formula & system & functional & remark & height of the first electrode layer above the film's outermost cations [angstrom] & buckling of the interfacial electrode plane [angstrom] & net Bader charge on the half of the electrode adjacent to the interface [e/nm²] & average net Bader charge of the outermost N in the film [e] & maximum vertical offset Δz of the film's N from its outermost cations (positive toward the electrode) [angstrom] \\
\hline
Pt(111)/wz-Al0.67Sc0.33N(0001)/Pt(111) heterostructure under short-circuit conditions & 8 cation planes thick, ordered alloy with zigzag chains of the rarer cation, fcc Pt strained to fit the film, single domain, with 1 N added for each outermost cation at its top interface, polarized toward the top interface, at the interface that the polarization points away from & r2SCAN+rVV10 & not checked against measurements & 2.57 & 0.41 & 0.52 & -1.82 & 0.50 \\